DFT results

Compound & Space group & Theory & Result & measured \\
\hline
As1 Cd1 Ga1 S1 & Pca2₁, no. 29 & G₀W₀@r2SCAN & calculated band gap by G0W0 1.85 eV & - \\
Sr₃Al₂O₆ (tristrontium aluminate) & P2₁/c, no. 14 & G₀W₀@r2SCAN & calculated band gap by G0W0 5.42 eV & Sr3Al2O6 (Pa-3): band gap = 6.3 eV \\
Ga2 O6 Sr3 & P2₁, no. 4 & G₀W₀@r2SCAN & calculated band gap by G0W0 5.60 eV & - \\
zincblende zinc(II) sulfide & F4̄3m, no. 216 & G₀W₀@r2SCAN & calculated band gap by G0W0 3.78 eV & band gap = 3.84 eV (β, zincblende) \\
CaY2S4 & Pnma & G0W0 for the filled bands (from r2SCAN, with r2SCAN's spin-orbit coupling) & calculated band gap by G0W0 3.12 eV; width of the top group of valence bands by G0W0 3.86 eV; calculated excess of G0W0's gap over the width of the top valence bands -0.74 eV & - \\
As1 Nb9 O25 & C2, no. 5 & G₀W₀@r2SCAN & calculated band gap by G0W0 4.03 eV & - \\
Cd1 O4 Sr3 & Pm3̄m, no. 221 & G₀W₀@r2SCAN & calculated band gap by G0W0 2.09 eV & - \\
Sr6ScAl(BO3)6 & R-3 & G₀W₀@r2SCAN & calculated band gap by G0W0 8.18 eV & - \\